DFT results

Crystal  System  Method  Remark  Residual outward Ek of escaped Al (est., E_recoil = 5.666 eV) [eV]  Residual outward Ek of escaped Al (est., E_recoil = 5.978 eV) [eV]  Residual outward Ek of escaped Al (est., E_recoil = 6.817 eV) [eV]
bare Al(100)  recoil ejection of Al from the surface, kick 25° from the outward normal at a random open azimuth to the Al atom, which has 8 Al-Al bonds to the surface and is outermost, 1.27 nm² cell at 0 K  r²SCAN molecular dynamics  not checked against measurements  0.03  0.35  1.11